Calculated properties

| Crystal | Symmetry | Method | Remark | Calculated minimum vertical band gap [eV] |
|---|---|---|---|---|
| Hf3Zr2S6Se4 | P3m1 | rev-vdW-DF2 | doubtful: the gap is so narrow that the bands may be crossed or inverted | 0.630 |
| CsRbTe | F-43m | HSE06 | - | 2.908 |